Simulation summary

* La6PdPt3Ge4 (C2): DFT (r2SCAN) mean distance from Pd to its 5 nearest neighbours 2.755 Å, mean distance from Pt to its 5 nearest neighbours 2.748 Å